ZnSe (zinc selenide), hydrogen interstitial defect, charge +1, atom: Se with 1 H at 1.48 Å and 3 Zn at 2.53 Å, 1.5 Å from the defect by r²SCAN -> Bader charge of Se (ground state) -0.30 e, change in the Bader charge of Se (from the perfect crystal) 0.50 e